W(CO)4 on tetragonal WSi2(112) with Si termination / RPBE//rev-vdW-DF2 (remark: the same calculation in rev-vdW-DF2 missed its lab check) / ΔE_form (ref. W(s), CH4(g), H2O(g), H2(g)): 7.67 eV
amorphous InGaZnO4 of low density (5.24 g/cm³), O atom (bonded to 1 In and 2 Ga; 2.86 Å from the defect) at an O vacancy holding two H (charge +2; as one H on metal and a hydroxyl; the missing O was bonded to 1 In, 1 Ga and 1 Zn; nearest metals Ga at 1.6 Å, Zn at 2.0 Å, Zn at 3.0 Å, In at 3.0 Å and In at 3.6 Å) / LAK on r²SCAN geometries (remark: such values missed their lab check; a learned potential made the glass) / NQCC C_Q for ¹⁷O: 4.97 MHz
layered hexagonal (held flat) AlN with Zn on 8.33% of the cation sites and Si on 8.33% of the cation sites, clamped to the wurtzite phase's (0001) plane at -2% biaxial strain, one quasi-random Al40Zn4Si4N48 cell / r²SCAN+rVV10 / effective coordination number of N: 3.2 / average length of bonds to N: 1.773 angstrom
MgO in Fm-3m, C on Mg's site, charge +2, C relaxed off the site, no free-carrier scattering, 1e20 defects/cm³ / HSE06 (partly with r²SCAN force constants) + T-matrix and Boltzmann transport (remark: the same calculation in r2SCAN missed its lab check on dopants that give free carriers; the defect's scattering is probably a little low) / κ_L (300 K, boundary MFP 20 nm): 14.3 W/mK / κ_L (300 K, boundary MFP 100 nm): 21.1 W/mK / κ_L (300 K, boundary MFP 1000 nm): 28.4 W/mK
NiAl in Pm-3m, free-standing 0.72 nm thick (100) film, 5 atomic layers, both faces Al-terminated, with 6.1 F atoms/nm² adsorbed in an ordered layer on the top face / PBEsol on rescaled r²SCAN geometries (remark: not checked against measurements) / adsorption energy per F atom relative to ½ F2 (negative = bound, no ZPE): -4.67 eV
Rh/Si-terminated B20 RhSi(100) with a flat, clean surface, termination whose top layer sits 0.89 Å above the next (Rh/Si) layer, primitive surface unit cell / PBEsol + Boltzmann transport (remark: the same calculation in r2SCAN missed its lab check on pure metals; leaves out conduction by topological surface states) / surface diffuseness 1 − p (0 = fully specular): 0.194 / resistivity size-effect coefficient per surface, Δρ × t, thick-film limit, average over current directions: 25.10 μΩ cm nm / (ρ − ρ_bulk)·t per surface of a thick film (current along the lower-ρ of two perpendicular surface axes): 23.73 μΩ cm nm / surface-scattering resistivity contribution times thickness, per surface of a thick film, with current along the more resistive of two perpendicular in-plane directions: 26.47 μΩ cm nm / fraction of drift momentum lost in electron scattering, 1 - p, before relaxation (0 if specular): 0.196 / Δρ·d per surface, thick-film limit, p = 0: 129.12 μΩ cm nm
reaction Mo((CH3)3CN)2(N(CH3)2)2* → Mo((CH3)3CN)2(CH3NCH2)(N(CH3)2)* + H* on Mo(110) precovered with 1.7 N(CH3)2 per nm², surface cell area 1.75 nm² / optB88-vdW//rev-vdW-DF2 (remark: the same calculation in rev-vdW-DF2 missed its lab check on clean surfaces' barriers) / forward barrier E_a,fwd, referenced to the adsorbed reactant: 0.65 eV / apparent activation energy relative to the gas-phase reactant: -3.59 eV / E_TS(covered) − E_TS(clean), both relative to the gas phase: 0.60 eV
α-cristobalite SiO2(101) terminated by 4.9 non-geminal single silanol groups per nm², reaction O-GaEt2* → O-GaHEt* + CH2=CH2 (β-hydride elimination; following O-H* + GaEt3 → O-GaEt2* + C2H6; the grafted Ga is bonded to one O and one OH of the surface), 1.63 nm² surface cell / rev-vdW-DF2//r²SCAN+rVV10 (remark: not checked against measurements) / forward activation energy: 1.94 eV / reverse barrier from the adsorbed products: 0.69 eV
SiH4 adsorbed on fluorinated anatase TiO2(001), with 4.7 terminal F per nm², coverage 0.78 per nm², intact / r²SCAN+rVV10 (remark: the real surface's reconstruction is left out) / closest-contact distance between adsorbate H and surface Ti atoms not bonded to each other: 3.08 angstrom / largest change in silicon-hydrogen bond length on adsorption: 0.008 angstrom
cobalt disilicide (CoSi2) in Fm-3m, Ni incorporated on the Co sublattice / DFT-PBEsol (remark: not checked against measurements) / ΔE_f relative to the most stable Ni site (Co-rich limit set by E_f = 0 for a native defect): 0.00 eV / ΔE_f relative to the most stable Ni site (Si-rich limit set by E_f = 0 for a native defect): 0.00 eV / defect formation energy relative to the lowest-energy Ni site, with chemical potentials halfway between their extremes: 0.00 eV
tetragonal (P42/nmc) Hf0.5Zr0.5O2 with Y on 6.25% of the cation sites and compensating vacancies on 1.56% of the O sites, clamped to the polar phase's (001) plane at -3% biaxial strain, in its own lowest orientation, one quasi-random Hf15Zr15Y2O63 cell / DFT (r2SCAN) (remark: not checked against measurements) / mean optical dielectric constant: 4.85
Al(Me-amd)(CH3) adsorbed on Co(0001), Me-amd: N,N'-dimethylacetamidinate / r²SCAN+rVV10//rev-vdW-DF2 (remark: the same calculation in rev-vdW-DF2 missed its lab check) / ΔE_form (ref. Al(s), CH4(g), NH3(g), H2(g)): 2.75 eV